Calculated properties

MnSiY [P4/nmm, tetragonal] by rSCAN -> DOS near EF (about ±0.2 eV) 0.484 states/eV per atom, spin polarisation near the Fermi level -65.29 %, maximum local spin moment 2.555 μB
B4HfTa [Pmmm, orthorhombic] by PBEsol -> DOS near EF (about ±0.2 eV) 0.229 states/eV per atom, arithmetic mean of the Voigt and Reuss shear moduli 237.9 GPa, isotropic Young's modulus in the Voigt–Reuss–Hill (VRH) scheme 560.1 GPa, ħω_p (directional average) 6.949 eV, ρ × λ (directional average) 9.336 10⁻¹⁶ Ω m², ν (Hill average) 0.177
SrAu3 [R-3m] by HSE06 -> DOS near EF (about ±0.2 eV) 0.268 states/eV per atom, average vF 9.012 10⁵ m/s
C4CrNb3 [Pm-3m, cubic], +2% isotropic strain within the (001) plane by AM05 -> DOS near EF (about ±0.2 eV) 0.371 states/eV per atom, spin polarisation near the Fermi level 2.53 %, maximum local spin moment 2.102 μB, strain energy 18.86 meV atom⁻¹, average of the two in-plane principal stresses (tension taken as positive) 13.66 GPa
CoLa2MnSi6 [Amm2, orthorhombic] by MGGAC -> DOS near EF (about ±0.2 eV) 0.404 states/eV per atom
MoNb [Fd-3m, cubic] by r2SCAN (remark: doubtful) -> DOS near EF (about ±0.2 eV) 0.667 states/eV per atom, average vF 7.166 10⁵ m/s
Ti3Co2In3 [P-62m] by v2-sregTM -> DOS near EF (about ±0.2 eV) 0.530 states/eV per atom
OSc2 [I4_1/amd, tetragonal] by HSE12s -> DOS near EF (about ±0.2 eV) 0.338 states/eV per atom
AuPdSn [F-43m, cubic] by GAM -> DOS near EF (about ±0.2 eV) 0.501 states/eV per atom, average vF 8.515 10⁵ m/s, ħω_p (directional average) 6.546 eV, ρ × λ (directional average) 9.992 10⁻¹⁶ Ω m²
CHfTeZr [P-6m2, hexagonal] by r2SCAN -> DOS near EF (about ±0.2 eV) 0.213 states/eV per atom
AgAsY [P-6m2, hexagonal], cell parameters taken from YPdAs by TM -> DOS near EF (about ±0.2 eV) 0.521 states/eV per atom, average vF 4.659 10⁵ m/s
AlGe2InSr [P3m1, trigonal] by PBEsol -> DOS near EF (about ±0.2 eV) 0.129 states/eV per atom, arithmetic mean of the Voigt and Reuss shear moduli 29.81 GPa, isotropic Young's modulus in the Voigt–Reuss–Hill (VRH) scheme 75.16 GPa, single-crystal elastic constant C11 104.9 GPa, single-crystal elastic constant C12 35.99 GPa, single-crystal elastic constant C13 27.81 GPa
BaCoP2Rh [I-4m2, tetragonal], cell parameters taken from BaRhCoAs2 by WC -> DOS near EF (about ±0.2 eV) 0.720 states/eV per atom, spin polarisation near the Fermi level 21.44 %, maximum local spin moment 0.595 μB
AuBa2CoN [P4/mmm, tetragonal], 3 GPa by r2SCAN -> DOS near EF (about ±0.2 eV) 0.424 states/eV per atom
Cr6O [P-31m] by HSE06 -> DOS near EF (about ±0.2 eV) 0.374 states/eV per atom
AuInN2Ti4 [P-6m2, hexagonal] by MGGAC -> DOS near EF (about ±0.2 eV) 0.514 states/eV per atom